Calculated properties

DFT (PBE) run on FePd3B2 (space group Fmm2, No. 42) (remark: not the ground state) finished: crystallographic density Dx = 9.633 g/cm^3, avg. NN distance rNN = 2.294 angstrom, unit-cell edge length a = 4.726 angstrom, unit-cell parameter b = 7.673 angstrom, lattice parameter c = 7.544 angstrom, mean bond length between the Pd site and its 15 nearest neighbours = 2.698 angstrom
DFT (r2SCAN) run on LaPtSn (space group F-43m, No. 216) finished: crystallographic density Dx = 9.295 g/cm^3, avg. NN distance rNN = 2.973 angstrom, unit-cell edge length a = 6.865 angstrom, mean bond length between the La site and its 4 nearest neighbours = 2.973 angstrom
DFT (PBEsol) run on CaNb2O6 (space group R3, No. 146) finished: crystallographic density Dx = 4.680 g/cm^3, avg. NN distance rNN = 1.958 angstrom, unit-cell edge length a = 10.24 angstrom, lattice parameter c = 11.32 angstrom, first-shell ⟨d⟩ at the Ca site = 2.588 angstrom [measured: CaNb2O6 (Pbcn): density = 4.72 g/cm³]
rev-vdW-DF2 run on AgBiSeCl2 (space group Cmcm, No. 63) finished: crystallographic density Dx = 6.110 g/cm^3, avg. NN distance rNN = 2.729 angstrom, unit-cell edge length a = 4.091 angstrom, unit-cell parameter b = 13.95 angstrom, lattice parameter c = 8.890 angstrom, mean bond length between the Se site and its 4 nearest neighbours = 2.660 angstrom
DFT (PBE) run on ordered CdSe0.5Te0.5 (space group P-6m2, No. 187) finished: crystallographic density Dx = 6.729 g/cm^3, avg. NN distance rNN = 2.960 angstrom, unit-cell edge length a = 4.204 angstrom, lattice parameter c = 6.955 angstrom, mean bond length between the Cd site and its 7 nearest neighbours = 3.030 angstrom
DFT (PBEsol) run on Au3NiCu4Sn4 (space group Amm2) finished: crystallographic density Dx = 11.26 g/cm^3, avg. NN distance rNN = 2.595 angstrom, unit-cell edge length a = 5.644 angstrom, unit-cell parameter b = 5.621 angstrom, lattice parameter c = 12.82 angstrom, mean bond length between the Ni site and its 10 nearest neighbours = 2.725 angstrom
DFT (PBEsol) run on ordered ZnS0.8Te0.2 (space group R3m, No. 160) finished: crystallographic density Dx = 4.653 g/cm^3, avg. NN distance rNN = 2.341 angstrom, unit-cell edge length a = 3.886 angstrom, lattice parameter c = 47.70 angstrom, mean bond length between the Zn site and its 4 nearest neighbours = 2.386 angstrom
DFT (PBE) run on Ta3Mo5Si8 (space group Pmm2) finished: crystallographic density Dx = 8.434 g/cm^3, avg. NN distance rNN = 2.556 angstrom, unit-cell edge length a = 3.052 angstrom, unit-cell parameter b = 7.470 angstrom, lattice parameter c = 10.77 angstrom, mean bond length between the Mo site and its 12 nearest neighbours = 2.808 angstrom